DFT results

r2SCAN meta-GGA run on NiLaBC [P4/nmm, No. 129] finished: real part of the dielectric constant at a wavelength of 633 nm = 4.0, absorptive part ε2 of the complex permittivity for 633 nm light = 16
r2SCAN meta-GGA run on InIr2B [Imm2, No. 44] finished: real part of the dielectric constant at a wavelength of 633 nm = 3.9, absorptive part ε2 of the complex permittivity for 633 nm light = 20
r2SCAN meta-GGA run on Pt2Zn [I4/mmm] finished: real part of the dielectric constant at a wavelength of 633 nm = -8.4, absorptive part ε2 of the complex permittivity for 633 nm light = 17
r2SCAN meta-GGA run on NbZrSb [Pnma, No. 62] finished: real part of the dielectric constant at a wavelength of 633 nm = 1.5, absorptive part ε2 of the complex permittivity for 633 nm light = 22
r2SCAN meta-GGA run on AgPtPd6 [Fm-3m, No. 225] finished: real part of the dielectric constant at a wavelength of 633 nm = -15, absorptive part ε2 of the complex permittivity for 633 nm light = 16
r2SCAN meta-GGA run on Ga4InAg4 [P42/nmc, No. 137] finished: real part of the dielectric constant at a wavelength of 633 nm = -20, absorptive part ε2 of the complex permittivity for 633 nm light = 26
r2SCAN meta-GGA run on PtPb2 [I4/mcm] finished: real part of the dielectric constant at a wavelength of 633 nm = -10, absorptive part ε2 of the complex permittivity for 633 nm light = 24
r2SCAN meta-GGA run on Fe5Si [P-3m1, No. 164] finished: real part of the dielectric constant at a wavelength of 633 nm = -6.9, absorptive part ε2 of the complex permittivity for 633 nm light = 18